Formula & Space group & System & Method & Remark & Result \\
\hline
monoclinic HfO2 & P21/c & Si on Hf's site next to W on Hf's site, net spin 1 μB at charge -1 and 2 μB at charge -2, in a metastable form at charge -2 & DD-r2SCAN & may be a broken-symmetry spin state; such values missed their lab check & optical ionization energy (vertical) for electron detrapping from charge -2 2.14 eV \\
bixbyite In2O3 & Ia-3 & Mg on In's site, on the In site with 6 O neighbours at a mean 2.19 Å, net spin 1 μB at charge 0 and 0 μB at charge -1, in a metastable form at charge -1 & DD-r2SCAN & the same atoms are lower as another defect; the host also self-traps holes; such values missed their lab check & vertical absorption energy for exciting a valence band electron to the defect at charge 0 2.77 eV \\
HZO & Pc & hydrogen–magnesium complex (H(i)–Mg(Hf)), spin state with total moment 1 μB for defect charge 0 and 0 μB for defect charge -1, metastable form of the defect at charge 0 & HISS & one charge is never the lowest (negative U); the host also self-traps holes; such values missed their lab check & vertical absorption energy for exciting a valence band electron to the defect at charge 0 3.06 eV \\
hexagonal lanthana & - & carbon-on-lanthanum substitution (C(La)), spin state with total moment 1 μB for defect charge -2 and 2 μB for defect charge -3, metastable form of the defect at charge -3 & HISS & it has rearranged away from the named sites; one charge is never the lowest (negative U); the same atoms are lower as another defect; such values missed their lab check & optical ionization energy (vertical) for electron detrapping from charge -3 1.40 eV \\
α-quartz SiO2 & P3221 & Zr on Si's site next to Zr on Si's site, net spin 0 μB at charge 0 and 1 μB at charge -1, in a metastable form at charge -1 & HSE06 & the same atoms are lower as another defect; the pair isn't bound at some charges; such energies were too low in their lab check & optical ionization energy (vertical) for electron detrapping from charge -1 1.70 eV; vertical transition energy for radiative hole capture, initial charge state -1 6.13 eV \\
monoclinic zirconium dioxide & - & arsenic-on-oxygen substitution (As(O)), O site with Zr coordination number 3 and average bond distance 2.09 Å, supercell moment 1 μB for charge +6, 0 μB for charge +5, metastable atomic arrangement for charge +5 & HSE06 & it has rearranged away from the named sites; one charge is never the lowest (negative U); an unsure charge correction; the host also self-traps holes; such energies were too low in their lab check & vertical absorption energy for exciting a valence band electron to the defect at charge +6 2.62 eV \\
α-aluminum oxide & - & hydrogen–gallium complex (H(i)–Ga(Al)), spin state with total moment 0 μB for defect charge +1 and 1 μB for defect charge 0, metastable form of the defect at charge +1 & r2SCAN & one charge is never the lowest (negative U); such energies were too low in their lab check & optical ionization energy (vertical) for electron detrapping from charge 0 6.15 eV; vertical transition energy for radiative hole capture, initial charge state 0 1.01 eV \\
wurtzite ZnO & P63mc & Mg on Zn's site next to a vacancy of O, net spin 1 μB at charge +1 and 0 μB at charge 0 & HSE06 & one charge is never the lowest (negative U); the pair isn't bound at some charges; such energies were too low in their lab check & optical ionization energy (vertical) for electron detrapping from charge 0 2.14 eV; vertical transition energy for radiative hole capture, initial charge state 0 0.40 eV \\
zinc-blende InP & F-43m & interstitial P, net spin 1 μB at charge 0 and 0 μB at charge -1 & r2SCAN & one charge would lose its carrier to a band; such energies were too low in their lab check & optical ionization energy (vertical) for electron detrapping from charge -1 0.27 eV; vertical transition energy for radiative hole capture, initial charge state -1 0.76 eV \\
anatase (titania) & - & copper-on-titanium substitution (Cu(Ti)), M_tot = 3 μ_B at q = 0, M_tot = 2 μ_B at q = -1 & r2SCAN & the same atoms are lower as another defect; the host also self-traps holes; such energies were too low in their lab check & vertical absorption energy for exciting a valence band electron to the defect at charge 0 1.07 eV \\
antiferrodistortive STO & - & vanadium-on-titanium substitution, M_tot = 0 μ_B at q = +1, M_tot = 1 μ_B at q = 0 & r2SCAN & depends on the cell's size; may include a distortion of the host itself; such energies were too low in their lab check & optical ionization energy (vertical) for electron detrapping from charge 0 1.52 eV; vertical transition energy for radiative hole capture, initial charge state 0 0.78 eV \\
β-Ga2O3 & C2/m & Ca on Ga's site next to a vacancy of Ga, on the Ga site with 4 O neighbours at a mean 1.84 Å and the Ga site with 6 O neighbours at a mean 2.00 Å, net spin 0 μB at charge -2 and 1 μB at charge -3, in a metastable form at charge -2 & r2SCAN & one charge is never the lowest (negative U); may be a broken-symmetry spin state; the pair isn't bound at some charges; an unsure charge correction; the host also self-traps holes; such energies were too low in their lab check & vertical absorption energy for exciting a valence band electron to the defect at charge -2 1.82 eV \\